Computed values

Compound & Space group & System & Method & Remark & Result \\
\hline
a-InGaO (In:Ga = 1:1) & - & O atom (bonded to 2 In and 1 Ga at 1.91 to 2.12 Å) (the lower in coupling of 2 such), quenched structure 8, no defects & HSE06 on r2SCAN geometries & such values missed their lab check; a learned potential made the glass & oxygen-17 quadrupolar coupling C_Q 4.08 MHz \\
zinc-blende gallium phosphide & - & scandium at the gallium position, minimum-energy configuration at every charge state & HSE06 & not checked against measurements & elastic dipole P at charge 0, with P$_{ij}$ = P δ$_{ij}$ (positive for expansion of the host) 6.3 eV \\
non-crystalline LaAlO$_{3}$ & - & one N2 molecule, at the bottleneck in one periodic cell, closest contact 2.46 Å between N of the gas and O of the glass, opening centred 1.47 Å from the nearest atom of the undisturbed structure & r2SCAN+rVV10 & not checked against measurements; a learned potential made the glass; bonds of the glass change; the gas only turns or shifts at the saddle; one of the path's saddles is unconfirmed, so the barrier may be too low; a lower path may be missing & activation energy for permeation, from the gas phase to the top of the easiest path through the glass 2.87 eV; bottleneck energy of the easiest diffusion path through the glass, relative to the most stable site 2.29 eV; ΔZPE (permeation barrier) 0.05 eV \\
silicon interstitial in the subsurface region of Nb(110) & - & Si coverage of 1.6 atoms/nm², most favorable site 2.15 to 4.3 Å beneath the surface & BEEF-vdW on rescaled rev-vdW-DF2 geometries & the same calculation in rev-vdW-DF2 missed its lab check on pure metals; metastable, as a structure with a displaced host atom lies lower & absorption energy (Si taken from solid Si, negative if exothermic) 1.84 eV; energy with respect to surface-adsorbed Si 2.25 eV \\
amorphous SiO2 with 4.1 OH per nm² & - & etch step (*O)3SiF + HF(g) → (*O)2SiF2 + *OH (HF breaking the Si-O back bond), at a site where one Si atom starts bonded to F at 1.58, O at 1.60, O at 1.61, O at 1.63 Å, 1.45 nm² cell & transition-state theory on r2SCAN+rVV10 & this method missed its lab check on barriers; one patch of a glass that a learned potential made; one site of one small amorphous model; the reference surface relaxed to a lower form; the surface is metastable, as it has a lower form & lg(k/s⁻¹) at 25 °C, reactant already adsorbed -9.8; lg(k/s⁻¹) at 250 °C, reactant already adsorbed -0.2; lg(k/s⁻¹) at 600 °C, reactant already adsorbed 5.0 \\
a single Sn adatom on Zr(0001) & - & - & transition-state theory on RPBE with PBEsol's prefactor & the same calculation in r2SCAN+rVV10 missed its lab check on barriers; the program warned about an electronic state; the slab's magnetism may be an artefact; only a scale, as the barrier is under 3 kT & adatom hop rate per path along the easy diffusion direction at 250 °C 1.6e+11 s⁻¹; adatom hop rate per path along the easy diffusion direction at 400 °C 2.6e+11 s⁻¹ \\
amorphous multicomponent oxide with In, Ga and Zn cations in a mole ratio of 1:3:6 & - & O atom (bonded to 2 Ga and 1 Zn; to 2 Ga and 2 Zn without the defect; 2.72 Å from the defect) at an O vacancy (charge +2; the missing O was bonded to 2 Ga and 2 Zn; nearest metals Zn at 2.1 Å, Ga at 2.5 Å, Zn at 2.5 Å, Ga at 3.3 Å and Ga at 3.3 Å) & HSE06 on r2SCAN geometries & such values missed their lab check; a learned potential made the glass; includes a lasting rearrangement of the glass & oxygen-17 quadrupolar coupling C_Q -4.31 MHz \\
reaction Mo(CH2CHCH2)Cp(CO)2* → MoCp(CO)2* + CH2CHCH2* on Mo(321) precovered with 1.8 CH2CHCH2 per nm² & - & cell cross-section 1.67 nm^2 & r2SCAN+rVV10//rev-vdW-DF2 & the same calculation in rev-vdW-DF2 missed its lab check on clean surfaces' barriers; the barrier may be far too high, as the path may not begin at the reactant's lowest pose; the layer rearranges into a higher form than its reference, and a lower one may exist; the search may have missed a lower arrangement of the layer; the saddle is mainly another motion than the bond's breaking & energy of the activated complex relative to the reactant in the gas phase -4.78 eV \\
a single Ta adatom at a B step (with a triangular microfacet) of Rh(111) & - & - & PBEsol & the adatom is metastable, as it's lower once it enters or rearranges the surface & distance to the nearest Rh atom at the step's foot 2.43 Å; net Bader charge at the bottom of the step 1.16 e; size of the Hirshfeld local spin moment at the step foot 0.00 μ_B \\
a Si dangling bond (backed by three N) near the interface of Si3N4 on the polar faces of Al0.25Ga0.75N & - & 5.1 Å into the amorphous Si3N4 from interface 2, the N face, (000-1), of Al0.25Ga0.75N against Si3N4, total charge 0, reaction: among the atoms of Si-H + NH3, a step that breaks Si-H, Si-H and N-H and forms Si-H, Si-H and H-N & HISS & one path at one site in one model; not checked against measurements & reaction energy 0.00 eV \\
Si–O bond cleavage in SiF$_{3}$-OSiH$_{3}$ (a cluster model of SiO$_{2}$) by HF$_{2}$⁻ in aqueous solution & - & 1 further explicit water, etchant at 1 mol/L, associative path & ωB97M-V/SMD//B3LYP-D4 & this method missed its lab check; with so few waters the barrier may be far off & Gibbs energy of activation at 25 °C taken as the largest increase from the reactants or any preceding minimum 27.8 kJ mol⁻¹; log10(k$_{Eyring}$/s⁻¹) per bond at 25 °C with 1 mol/L etchant 7.9 \\
clean Pt(111) & - & surface Pt atom (bonded to 9 Pt, and to O of the adsorbate; 0.1 Å above the adsorbate-free surface's top heavy atom) beside intact adsorbed HCOOH, coverage 0.94 × 10¹⁴ cm⁻² & r2SCAN+rVV10 & - & minimum bond distance r$_{min}$(Pt–Pt) 2.80 Å; length of the longest platinum–platinum bond 2.84 Å; platinum–oxygen bond distance to the adsorbate 2.18 Å \\
zinc-blende InP & F-43m & Zr migration by the vacancy mechanism, path: the lowest for long-range travel, on In's site, paired with a vacancy of In, charge -2 & r2SCAN & this method missed its lab check & migration barrier at a hydrostatic volumetric strain of -1.5% 1.639 eV; migration barrier at a hydrostatic volumetric strain of +1.5% 1.624 eV; minimum hopping barrier among orientations at ε$_{biaxial}$ = -2% in the (001) plane 1.503 eV; minimum hopping barrier among orientations at ε$_{biaxial}$ = +2% in the (001) plane 1.480 eV; minimum hopping barrier among orientations at ε = -1% under uniaxial stress σ ∥ [110] 1.583 eV; minimum hopping barrier among orientations at ε = +1% under uniaxial stress σ ∥ [110] 1.601 eV \\
Cu2O & Pn-3m & Na on Cu's site next to Zn on Cu's site, in its lowest form at each charge & HSE06 & not checked against measurements & minimum principal component of the elastic dipole tensor, charge state +1, Fermi level at the valence band maximum (positive for expansion) 6.2 eV; second-largest principal value of the elastic dipole tensor P$_{ij}$ at q = +1 with the Fermi level at the valence band edge (positive sign for expansion) 7.1 eV; P$_{max}$(q = +1, E$_{F}$ = E$_{VBM}$), largest eigenvalue of the elastic dipole tensor (positive = expansion) 9.1 eV \\
inward diffusion of F at the Si-terminated hexagonal MoSi2(10-11) surface & - & the most weakly bound atom of an adsorbed layer of 9.8 F atoms/nm² (7 per cell), with the others left on the surface, from its most stable site on the surface to that up to 2.15 Å deep & RPBE on rescaled rev-vdW-DF2 geometries & not checked against measurements; metastable, as a structure with a displaced host atom lies lower; a whole plane shifted sideways, so it may depend on the slab's size; the saddle leads to a state with another adatom moved; not the effective barrier, as the route passes a lower minimum that would trap the atom & transition-state energy relative to the initial state, excluding zero-point energy 4.12 eV \\
Al(C$_{2}$H$_{5}$)(dmap)* → Al(C$_{2}$H$_{5}$)* + dmap* step on the Al-terminated (100) facet of NiAl & - & dmap: 1-dimethylamino-2-propoxide & RPBE//rev-vdW-DF2 & - & E$_{a}$ from the adsorbed reactant 0.31 eV \\
amorphous SiOCN network in which 11% of the atoms are hydrogen (simulation cell Si$_{40}$O$_{40}$N$_{18}$C$_{10}$H$_{14}$) & - & reaction Si-O + CH3OH → Si-OCH3 + H-O of one molecule with one Si-O bond, one representative site, d(Si–O) = 1.6 Å, ∠Si–O–Si = 120°, attacked Si bound to 3 O + 1 C, leaving O to 2 Si & PBE0-D3(BJ) on r2SCAN+rVV10 geometries & barely checked against measurements; the glass is a bond-switching model; probably about 0.2 eV too low, to judge by coupled cluster on molecules; the attacked bond doesn't fully break; a higher saddle may lie on the way & TS energy (relative to the isolated molecule and bare glass) 2.27 eV; activation barrier ΔE‡ referenced to the molecule's most stable precursor state at the bond 3.07 eV \\
unsaturated bond on a Ga atom bonded to three N atoms, close to the interface of SiO$_{2}$ on the polar faces of Al$_{0.25}$Ga$_{0.75}$N & - & 0.6 Å into the Al0.25Ga0.75N from interface 1, the metal face, (0001), of Al0.25Ga0.75N against SiO2, total charge 0, reaction: among the atoms of Ga• + NH3, a step that breaks Ga-N and N-H and forms Al-N and Ga-H & r2SCAN & one path at one site in one model; a more direct path may be much lower; an end point may not be fully relaxed; the top is that of another move than the named bonds'; more than one step, with one saddle converged; the path dips below its end; only H's modes are counted, with one too many at the saddle; not checked against measurements & zero-point energy of the transition state minus that of the reactant state, with hydrogen -0.014 eV; zero-point energy correction to the forward activation energy, with deuterium -0.010 eV; ΔZPE of the reverse barrier with hydrogen 0.127 eV; ΔZPE‡_rev (D) 0.090 eV; ZPE correction to the reaction energy (H) -0.141 eV; ΔE$_{ZPE}$ (reaction, D) -0.100 eV \\
low-density amorphous InGaZnO$_{4}$ (5.53 g/cm³) & - & In atom (bonded to 4 O; to 5 O without the defect; 2.79 Å from the defect) at an O vacancy holding two H (charge 0; as two H on metals; the missing O was bonded to 3 In and 1 Ga; nearest metals Ga at 1.9 Å, In at 2.3 Å, In at 2.4 Å, In at 2.8 Å and Zn at 3.3 Å) & r2SCAN & such values missed their lab check, which had only other elements; a learned potential made the glass; includes a lasting rearrangement of the glass & C_Q (e²qQ/h) of ¹¹⁵In -218 MHz; asymmetry η$_{Q}$ of the quadrupole coupling tensor 0.71 \\
wurtzite aluminum nitride & P6$_{3}$mc & defect pair of yttrium at the aluminum position and yttrium at the aluminum position, charge -1, spin 1/2, about Cs symmetry, nucleus: Y with 5 N at 2.15 to 3.03 Å, part of the defect and with the most spin, mean of 2 alike & HSE06 & hardly checked against measurements for such a metal; the orbital term is left out, and may be large; the isotropic part lacks core polarization & A$_{iso}$(⁸⁹Y) -48.9 MHz; anisotropic ⁸⁹Y hyperfine parameter b (A∥ = a + 2b) -11.0 MHz \\
amorphous Ga-Zn oxide (Ga:Zn = 1:2) & - & Zn atom (bonded to 4 O; 3.86 Å from the defect) at interstitial H (charge +1; as a hydroxyl; nearest metals Zn at 2.4 Å, Ga at 2.4 Å, Zn at 2.5 Å, Zn at 2.7 Å and Ga at 2.9 Å) & r2SCAN & not checked against measurements; a learned potential made the glass; without the cell's charged background, about 0.2 eV higher per unit of positive charge; with the core hole its sign may differ & initial-state contribution to the Zn 1s binding energy shift from the average over Zn atoms in the defect-free film 0.19 eV; initial-state Zn 1s core-level shift (CLS) from the same atom's binding energy in the pristine structure -0.14 eV \\
Mn replacing Sc at the Σ11(113)[1$\bar{1}$0] symmetric tilt GB of L1_2-Al$_{3}$Sc & - & one solute per 1.11 nm² of boundary area & PBEsol & not checked against measurements & lowest segregation energy, referenced to a substitutional site in bulk Al$_{3}$Sc (negative values favour segregation) -0.67 eV \\
fluorinated monoclinic HfO$_{2}$($\bar{1}$11) at a coverage of 18.3 F nm⁻² & - & one impact of a neutral 5 eV O atom, normal incidence, impact parameter 1.14 Å to F (1.0 Å above the top) and 1.30 Å to Hf (0.5 Å below the top), slab at 0 K & RPBE molecular dynamics & not checked against measurements; the slab relaxed to another structure in this functional; one trajectory, not a mean & relaxed final depth of the retained O beneath the highest host atom (above = negative) -0.8 Å; number of the slab's bonds left broken between the atoms that remain, after relaxing 3; number of bonds newly made in the slab between the atoms left, after relaxation 3 \\
Cl-terminated Si$_{0.5}$Ge$_{0.5}$(100)-(2×1) with one Cl per dimer atom & - & etch step (*Si)SiCl3 + *Ge-Cl → *Si-*Ge + SiCl4(g), where the two that stay were already bonded before the step (SiCl4 leaving, with a neighbour's Cl; once the site has reacted with 2 HCl), Si center with initial d(Si–Cl) = 2.04, 2.04, 2.04 Å and d(Si–Si) = 2.38 Å, breaking the 2.38 Å bond, cell area 1.22 nm² & HSE06-D3(BJ)//r2SCAN+rVV10 & includes the strain of a crowded layer; its k-points omit Γ, so the gap may be too wide; one random arrangement of the alloy & calculated E$_{g}$ of the thin slab before reaction, surface states included 2.07 eV; pre-reaction highest occupied energy level of the slab with respect to vacuum -6.55 eV; pre-reaction lowest unoccupied energy level of the slab with respect to vacuum -4.48 eV; calculated band gap of the thin slab at the transition state, including surface states 1.72 eV \\